Computed values

r2SCAN predicts that an O vacancy near the interface of orthorhombic HfO2(100) on amorphous SiO2 (distance from interface 2 into o-HfO2: 0.3 Å, site bonded to 2 hafnium and 1 silicon atoms) (remark: one site in one model; a metastable level in HSE06; the defect moves or rebonds away from this site; a nearby site is lower; a lower state of another sort isn't counted; not converged with the cell's size; the same calculation in HSE06 missed its lab check) has a Fermi energy, from the orthorhombic HfO2 VBM, at which charge states +2 and +1 are equally stable of 4.20 eV.